Simulation summary

GGA-PBEsol run on HfTiNbN3(110) surface (#107), film 6.6 angstroms in thickness finished: surface formation energy = 1.6 J m-2
GGA-PBE run on LiMg2Pt(110) surface (#225), film 6.8 angstroms in thickness (remark: doubtful: it includes the strain energy of another functional's geometry) finished: surface formation energy = 1.1 J m-2
GGA-PBEsol run on GaSnTe2(110) surface (#123), film 12.2 angstroms in thickness finished: surface formation energy = 0.2 J m-2
GGA-PBE run on lutetium nickel borocarbide(100) surface (#139), film 6.9 angstroms in thickness finished: surface formation energy = 2.2 J m-2
PET-OMAD-S (machine-learned potential) run on ε-titanium hydride(101) surface, film 10.1 angstroms in thickness finished: surface formation energy = 1.4 J m-2
MEAM (force field) run on B2 PdAl (Pm-3m), (110) surface, 10.8 Å film finished: surface formation energy = 1.5 J m-2
r²SCAN run on IrNiGe2 (Pmn21), (100) surface, 7.3 Å film (remark: doubtful: it includes the strain energy of another functional's geometry) finished: surface formation energy = 1.8 J m-2
GGA-PBE run on B19 WIr(001) surface, film 14.6 angstroms in thickness finished: surface formation energy = 2.5 J m-2
MACE-MPA-0+D3(BJ) (machine-learned potential) run on CsRbClI(11-20) surface (#160), film 7.7 angstroms in thickness finished: surface formation energy = 0.3 J m-2
DFT-LDA run on Ge2SiC(11-20) surface (#156), film 5.3 angstroms in thickness (remark: doubtful: it includes the strain energy of another functional's geometry) finished: surface formation energy = 1.0 J m-2
GGA-PBEsol run on CoFe(11-20) surface (#166), film 7.5 angstroms in thickness finished: surface formation energy = 2.7 J m-2
MACE-MPA-0 (machine-learned potential) run on hübnerite (manganese tungstate), (001) surface plane, film 7.5 angstroms in thickness finished: surface formation energy = 1.1 J m-2
PET-OMAD-S (machine-learned potential) run on TaNb2N3(010) surface (#8), film 4.4 angstroms in thickness finished: surface formation energy = 2.9 J m-2
GGA-PBE run on tantalum pentoxide(110) surface (#65), film 11.1 angstroms in thickness (remark: doubtful: it includes the strain energy of another functional's geometry) finished: surface formation energy = 0.6 J m-2
PBE+D3 run on In3P2As (P3m1), (11-20) surface, 8.3 Å film (remark: doubtful: it includes the strain energy of another functional's geometry) finished: surface formation energy = 0.7 J m-2
PET-OMat-S (machine-learned potential) run on FeNi(11-20) surface (#187), film 7.6 angstroms in thickness finished: surface formation energy = 2.3 J m-2
DFT-LDA run on PbSiGe2(11-20) surface (#156), film 6.3 angstroms in thickness finished: surface formation energy = 0.9 J m-2
PET-MAD-S 1.6 (machine-learned potential) run on Sb2InP3(11-20) surface (#187), film 6.9 angstroms in thickness finished: surface formation energy = 0.1 J m-2
MACE-MPA-0 (machine-learned potential) run on rock-salt zinc oxide(001) surface, film 4.3 angstroms in thickness finished: surface formation energy = 0.6 J m-2
GGA-PBEsol run on silicon carbide(100) surface (#12), film 14.9 angstroms in thickness finished: surface formation energy = 1.5 J m-2; vs measured: SiC (hexagonal, P63mc): mean surface energy 3 J/m²
PET-MAD-S 1.6 (machine-learned potential) run on TaNbAsP(100) surface (#44), film 10.1 angstroms in thickness finished: surface formation energy = 2.5 J m-2
SevenNet-0 (machine-learned potential) run on PdAu(001) surface (#10), film 4.6 angstroms in thickness finished: surface formation energy = 1.0 J m-2
DFT-LDA run on wurtzite silver bromide(11-20) surface, film 13.1 angstroms in thickness finished: surface formation energy = 0.1 J m-2
SevenNet-l3i5 (machine-learned potential) run on hafnium titanate(001) surface (#13), film 7.7 angstroms in thickness finished: surface formation energy = 1.0 J m-2
DFT-LDA run on Co3Si(0001) surface (#194), film 3.9 angstroms in thickness (remark: doubtful: it includes the strain energy of another functional's geometry) finished: surface formation energy = 2.3 J m-2
r²SCAN run on alpha-quartz germanium dioxide(0001) surface (#154), film 7.7 angstroms in thickness (remark: doubtful: it includes the strain energy of another functional's geometry) finished: surface formation energy = 0.9 J m-2
revPBE run on magnesium oxide(110) surface (#225), film 17.9 angstroms in thickness (remark: doubtful: it includes the strain energy of another functional's geometry) finished: surface formation energy = 2.0 J m-2; vs measured: MgO (Fm-3m): mean surface energy 1 J/m² (298 K)
SevenNet-0 (machine-learned potential) run on TaNb3V2C6(100) surface (#12), film 9.2 angstroms in thickness finished: surface formation energy = 2.6 J m-2
r2SCAN+D3(BJ) run on wurtzite MgSe (P63mc), (10-10) surface, 18.3 Å film (remark: doubtful: it includes the strain energy of another functional's geometry) finished: surface formation energy = 0.6 J m-2
GGA-PBE run on TaTiRu2(110) surface (#123), film 6.6 angstroms in thickness finished: surface formation energy = 2.3 J m-2
GGA-PBEsol run on Sr2Bi(100) surface (#139), film 5.0 angstroms in thickness finished: surface formation energy = 0.4 J m-2
GGA-PBEsol run on NiCu (P4/nmm), (110) surface, 5.3 Å film finished: surface formation energy = 2.3 J m-2